First-principles data

Compound; Space group; Method; Result
Na3Y2NpS6; C2/m, No. 12; DFT (r2SCAN); "hole effective mass at 19° from the normal to the bc plane 21 mₑ; b-axis hole effective mass 25 mₑ"
SrNiRuO6; C2, No. 5; r2SCAN+U; "hole eff. mass (4° from a) 2.4 mₑ; b-axis hole effective mass 4.7 mₑ; m* of holes at 4° from the normal to (001) 9.2 mₑ"
C12H12ClNO3; P-1, No. 2; r2SCAN+rVV10; "m* of holes at 7° from the normal to (001) 1.5 mₑ; mh* (4° from b) 7.8 mₑ"
KLaMo2O8; P-3m1; DFT (r2SCAN); "hole effective mass in the ab plane 3.9 mₑ; effective mass of holes in the c direction 9.3 mₑ"
calcium stannate; P2_1/c, No. 14; DFT (r2SCAN); "hole effective mass at 18° from the normal to the bc plane 2.8 mₑ; b-axis hole effective mass 6.4 mₑ; hole effective mass mh* at 18° from [001] 11 mₑ"
Na3LiNp2N6; C2/m, No. 12; DFT (r2SCAN); "hole effective mass at 8° from the normal to the bc plane 1.4 mₑ; b-axis hole effective mass 2.1 mₑ; hole effective mass mh* at 8° from [001] 4.3 mₑ"
Cu4TiS4; I-42m, No. 121; DFT (r2SCAN); "hole effective mass in the ab plane 1.6 mₑ; effective mass of holes in the c direction 3.4 mₑ"
KLiCe2Se4; Cmcm; r2SCAN+rVV10; hole mass along the a-axis 33 mₑ
Rb2Cu2PdBr6; C2/m, No. 12; r2SCAN+rVV10; "b-axis hole effective mass 2.7 mₑ; hole eff. mass (10° from a) 3.0 mₑ; m* of holes at 10° from the normal to (001) 15 mₑ"
K2TaI2Br4; P-1, No. 2; r2SCAN+rVV10; "effective mass of holes at an angle of 12° to [101] 2.0 mₑ; effective mass of holes at 16° to the ac-plane normal 7.2 mₑ; effective mass of holes at an angle of 10° to [10−1] 30 mₑ"
La3MnGaS7; P6_3, No. 173; DFT (r2SCAN); "hole effective mass in the ab plane 4.6 mₑ; effective mass of holes in the c direction 4.8 mₑ"
Ag2CuPS4; I-4, No. 82; DFT (r2SCAN); "hole effective mass in the ab plane 1.0 mₑ; effective mass of holes in the c direction 1.6 mₑ"
C13H13NOS; Pc, No. 7; r2SCAN+rVV10; "effective mass of holes in the c direction 4.0 mₑ; b-axis hole effective mass 8.9 mₑ"
Ca2AlMoO5; Cc, No. 9; r2SCAN+U; "effective mass of holes in the c direction 3.1 mₑ; b-axis hole effective mass 4.1 mₑ"
Fr3CoF6; P-1, No. 2; r2SCAN+U; "hole eff. mass (3° from a) 9.7 mₑ; effective mass of holes at an angle of 26° to [1−1−1] 30 mₑ"
CsZnScF6; Imma; DFT (r2SCAN); "hole mass along the a-axis 1.2 mₑ; b-axis hole effective mass 29 mₑ; effective mass of holes in the c direction 33 mₑ"